At the GGA-PBEsol level, trigonal CaCuLaPt (space group P3m1) shows a frequency of the lowest Γ-point optical mode (negative values denote imaginary frequencies) of 78.97 1/cm, a phonon-limited basal-plane resistivity at room temperature of 51.91 μΩ·cm, a phonon-limited resistivity along the c axis at room temperature of 23.11 μΩ·cm, an electron-phonon coupling strength λ of 0.312 and an average distance an electron travels between collisions at room temperature of 5.942 nm.
According to PET-OMAD-S (machine-learned potential), orthorhombic CuIrRhTi (space group Pmmm) has a frequency of the lowest Γ-point optical mode (negative values denote imaginary frequencies) of 140.1 1/cm.
At the GGA-PBEsol level, monoclinic Cu2Zr (space group P2_1/m) (on the lattice of ZrGe2) shows a frequency of the lowest Γ-point optical mode (negative values denote imaginary frequencies) of 42.19 1/cm.
According to HSE06+D3, tetragonal BCl (space group P4_2/nmc) (at 0.5 GPa) has a frequency of the lowest Γ-point optical mode (negative values denote imaginary frequencies) of 38.72 1/cm.
According to r²SCAN, orthorhombic niobium disilicide (space group Cmcm) (+1.2% biaxial strain in the (001) plane) has a frequency of the lowest Γ-point optical mode (negative values denote imaginary frequencies) of 102.6 1/cm.
At the SevenNet-0 (machine-learned potential) level, trigonal BaIrO6Rh (space group P312) (-0.5% uniaxial strain along [0001]) shows a frequency of the lowest Γ-point optical mode (negative values denote imaginary frequencies) of 82.40 1/cm.
According to BEEF-vdW, hexagonal MoS4W (space group P-6m2) (-3% uniaxial strain along [11-20], other dimensions held) has a frequency of the lowest Γ-point optical mode (negative values denote imaginary frequencies) of 14.99 1/cm.
According to vdW-DF-cx, hexagonal close-packed iridium has a frequency of the lowest Γ-point optical mode (negative values denote imaginary frequencies) of 123.4 1/cm.
According to r²SCAN, cubic FeV3 (space group Pm-3n) (-2.25% biaxial strain in the (001) plane) has a frequency of the lowest Γ-point optical mode (negative values denote imaginary frequencies) of 181.3 1/cm.
According to DFT-LDA, tetragonal AlIn2N4Sc (space group I-4) has a frequency of the lowest Γ-point optical mode (negative values denote imaginary frequencies) of 139.5 1/cm.
According to rVV10, rhombohedral InScSeTe2 (space group R-3m) (on the lattice of BiScSeTe2) (remark: doubtful: differences from other cells or methods may come from unequal k-meshes, smearings or other settings) has a frequency of the lowest Γ-point optical mode (negative values denote imaginary frequencies) of -41.63 1/cm.
According to r²SCAN, monoclinic NbO4Rb4 (space group C2/m) has a frequency of the lowest Γ-point optical mode (negative values denote imaginary frequencies) of -192.3 1/cm.
According to AM05, WC-type SeZr has a frequency of the lowest Γ-point optical mode (negative values denote imaginary frequencies) of 238.6 1/cm.
At the r²SCAN level, K2ThGeSeS3 (space group Pm) (on the lattice of K2ThSnSeS3) shows a frequency of the lowest Γ-point optical mode (negative values denote imaginary frequencies) of -109.3 1/cm, an average high-frequency dielectric constant of 5.423 and a n∞ (orientational average) of 2.329.
At the EAM (force field) level, orthorhombic TaTiW6 (space group Amm2) shows a frequency of the lowest Γ-point optical mode (negative values denote imaginary frequencies) of 111.8 1/cm.
At the HSE level, HfCr5Ga2 (space group P-4m2) shows a frequency of the lowest Γ-point optical mode (negative values denote imaginary frequencies) of 128.9 1/cm.
According to GGA-PBEsol, WZ indium(III) phosphide (-2.4% biaxial strain in the (11-20) plane) has a frequency of the lowest Γ-point optical mode (negative values denote imaginary frequencies) of 44.91 1/cm.
At the GGA-PBEsol level, trigonal Hg3S5Se3Zn5 (space group P3m1) shows a frequency of the lowest Γ-point optical mode (negative values denote imaginary frequencies) of 13.46 1/cm.
At the PET-OMat-S (machine-learned potential) level, orthorhombic CuLaLuNi (space group Amm2) shows a frequency of the lowest Γ-point optical mode (negative values denote imaginary frequencies) of 82.17 1/cm.
According to r²SCAN, orthorhombic HfO4Sn (space group Pmn2_1) has a frequency of the lowest Γ-point optical mode (negative values denote imaginary frequencies) of 89.47 1/cm, an average high-frequency dielectric constant of 5.409 and a n∞ (orientational average) of 2.326.
At the r²SCAN level, wurtzite magnesium telluride (+3% shear strain between [11-20] and [1-100]) shows a frequency of the lowest Γ-point optical mode (negative values denote imaginary frequencies) of 40.95 1/cm, an average high-frequency dielectric constant of 4.953 and a n∞ (orientational average) of 2.226.
According to GGA-PBEsol, monoclinic CdSe4Zn3 (space group Pm) (on the lattice of MgZn3Se4) has a frequency of the lowest Γ-point optical mode (negative values denote imaginary frequencies) of 35.27 1/cm.
According to r²SCAN, monoclinic AsCd4Cs2K2P3 (space group Cm) (at 2 GPa) has a frequency of the lowest Γ-point optical mode (negative values denote imaginary frequencies) of 43.61 1/cm.
At the SevenNet-l3i5 (machine-learned potential) level, spinel nickel germanate shows a frequency of the lowest Γ-point optical mode (negative values denote imaginary frequencies) of 132.2 1/cm.